Simulation summary

We ran r2SCAN+rVV10 on the (103) surface of CuInSnS4 [Imma] and found that its surface energy γ is 0.69 J/m^2.
We ran r²SCAN on the (110) surface plane of cubic YPb3 [Pm-3m] and found that its surface energy γ is 0.46 J/m^2.
When Zr2Cu7 [C2/m] is calculated with r²SCAN, the second-largest principal plasma energy ħω_p as a fraction of the largest is 0.84, the fraction of incident solar radiation absorbed by a flat surface is 37 %, the T_vis (daylight, 10 nm thick film) is 26 %, the localised surface plasmon Q factor (−ε1/ε2) for 633 nm light is 0.40, the R(633 nm) is 60 % and the difference in %R between polarizations (λ = 633 nm) is 14 points.
We ran r²SCAN on rhombohedral MgSn(BO3)2 [R-3] and found that its theoretical density is 4.51 g/cm^3, its formation energy ΔEcp relative to the most competing phases is -22 meV/atom and its cohesive energy is 5.95 eV per atom.
When tetragonal Hg4Se3S [P-4m2] is calculated with r²SCAN, the theoretical density is 7.77 g/cm^3, the formation energy ΔEcp relative to the most competing phases is 15 meV/atom, the cohesive energy is 1.79 eV per atom and the density of states at the Fermi energy is 0.01 per eV per atom.
When monoclinic Zr4NbC5 [C2/m] is calculated with r²SCAN, the line resistivity at 8 nm linewidth and 300 K (square cross-section, r2SCAN) is 42.1 μΩ-cm.
We ran r²SCAN on the (230) surface plane of orthorhombic Mg3ZnSe4 [Pmn21] and found that its surface energy γ is 0.46 J/m^2.
When NbV2O6 [P1] is calculated with r2SCAN+U, the r2SCAN+U BTE phonon MFP at 50% thermal conductivity accumulation at 300 K is 39.4 nm and the Γ_4ph/Γ_total of heat-carrying phonons at 300 K (r2SCAN+U, BTE) is 3.2 %.